Calculated properties

We ran rev-vdW-DF2 on solid Zr(C5H4Me)2Cl2 (molecular crystal, space group Pnma, 4 formula units per primitive cell, hypothetical packing copied from the Hf analogue) (remark: this method missed its lab check on differences between like compounds; melting and decomposition are ignored; this method overstates metal-organics' vapor pressures, on average over tenfold; this functional's sublimation energies depend on the pseudopotentials) and found that its log10 of the vapor pressure in Pa at 25 °C is -4.2, its log10 of the vapor pressure in Pa at 100 °C is -0.1, its log10 of the vapor pressure in Pa at 150 °C is 1.8, its log10 of the vapor pressure in Pa at 200 °C is 3.3 and its sublimation point at 1 Torr is 432 K.